Crystal  System  Functional  Distance between the Mo-Mo neighbours that the load stretches most (at the highest stress) [Å]  Radius of the largest void, to the nearest nucleus (at the highest stress) [Å]  Largest lateral slip between neighbouring atoms (at the highest stress) [Å]
Σ3 (111)[1-10] symmetric tilt grain boundary in bcc Mo  pulled along its normal at 0 K with the lateral lattice held, 30-site bicrystal 4.5 Å across at its narrowest with boundaries 14 Å apart, 520 eV cutoff, strain counted from the clean bicrystal's length  DFT-r2SCAN  3.70  2.5  0.3